{"compound": "Hf3ZrBi2P2", "space_group": "P3m1", "method": "DFT-LDA", "density of states within about 0.4 eV of the Fermi level [states/eV per atom]": 0.329}
{"compound": "HfTi5V2N4", "space_group": "Pm", "system": "Mo substituting for V (site 1 of 2), 16.7% Mo", "method": "DFT (PBEsol)", "density of states within about 0.4 eV of the Fermi level [states/eV per atom]": 0.559}
{"compound": "Ti2Pd2Au2InAl", "space_group": "P-4m2", "system": "neutral Au antisite on the In site, 32-atom supercell", "method": "BEEF-vdW", "density of states within about 0.4 eV of the Fermi level [states/eV per atom]": 0.660}
{"compound": "NiAu2Sn4", "space_group": "C2/m", "method": "DFT (PBEsol)", "density of states within about 0.4 eV of the Fermi level [states/eV per atom]": 0.433}
{"compound": "WPd6Zn", "space_group": "P4/mmm", "system": "neutral W antisite on the Zn site, 32-atom supercell", "method": "HSE06 hybrid DFT", "density of states within about 0.4 eV of the Fermi level [states/eV per atom]": 0.555}
{"compound": "CaY3Pt8", "space_group": "P3m1", "method": "DFT (PBEsol)", "density of states within about 0.4 eV of the Fermi level [states/eV per atom]": 0.621}
{"compound": "Cu3AsS4", "space_group": "I-42m", "system": "Br dopant on a S site, on 1 of 16 sublattice sites", "method": "r2SCAN meta-GGA", "density of states within about 0.4 eV of the Fermi level [states/eV per atom]": 0.338}
{"compound": "Y2BiO2", "space_group": "I4/mmm", "system": "Zr substituting for Y, 1 in 10", "method": "r2SCAN meta-GGA", "density of states within about 0.4 eV of the Fermi level [states/eV per atom]": 0.125}
{"compound": "Al2NP", "space_group": "P-4m2", "system": "O dopant on a N site, on 1 of 8 sublattice sites", "method": "WC", "density of states within about 0.4 eV of the Fermi level [states/eV per atom]": 0.064}
{"compound": "La2AgAl7", "space_group": "P4mm", "system": "neutral La vacancy (next to 16 Al), 40-atom cell", "method": "SCAN+rVV10", "density of states within about 0.4 eV of the Fermi level [states/eV per atom]": 0.312}
{"compound": "Sr3Al11", "space_group": "C2/m", "method": "optB88-vdW", "density of states within about 0.4 eV of the Fermi level [states/eV per atom]": 0.387}
{"compound": "PdNi4AlP", "space_group": "P4/mmm", "system": "Ge dopant on an Al site, on 1 of 4 sublattice sites", "method": "HSE06 hybrid DFT", "density of states within about 0.4 eV of the Fermi level [states/eV per atom]": 0.206}
{"compound": "Pd2Au2Bi", "space_group": "P4/mbm", "system": "Ni substituting for Au, 1 in 12", "method": "HSE06 hybrid DFT", "density of states within about 0.4 eV of the Fermi level [states/eV per atom]": 0.350, "spin polarisation near the Fermi level [%]": -1.11}
{"compound": "Ca2Ir4ZnGe3", "space_group": "C222", "system": "Sb dopant on a Ge site (5-fold site), on 1 of 9 sublattice sites", "method": "DFT (PBEsol)", "density of states within about 0.4 eV of the Fermi level [states/eV per atom]": 0.395}
{"compound": "NiAg2Al3", "space_group": "P-6m2", "system": "neutral interstitial Al, 24-atom supercell", "method": "r2SCAN meta-GGA", "density of states within about 0.4 eV of the Fermi level [states/eV per atom]": 0.317}
{"compound": "CaNi2O5", "space_group": "Pmmn", "system": "Cu dopant on a Ni site, on 1 of 8 sublattice sites", "method": "DFT (PBEsol)", "density of states within about 0.4 eV of the Fermi level [states/eV per atom]": 0.509, "spin polarisation near the Fermi level [%]": -12.46, "net spin moment of the cell [μB]": 3.831, "largest spin moment on one atom [μB]": 0.593}